DFT results

non-crystalline GeS2, reaction S-S + CH3OH → S-OCH3 + H-S of one molecule with one S-S bond, at one 2.06 Å bond picked for a low product, with the attacked S bonded to 1 S and 1 Ge, and the leaving S to 1 S and 1 Ge at an angle of 95° to the bond, with the molecule beside it, before it reacts; r2SCAN+rVV10 (remark: a learned potential made the glass); distance from the attacked S to the leaving S 2.06 Å; distance from the attacked S to the molecule's O 2.93 Å; distance from the molecule's O to the transferred H 0.97 Å; distance from the leaving S to the transferred H 5.01 Å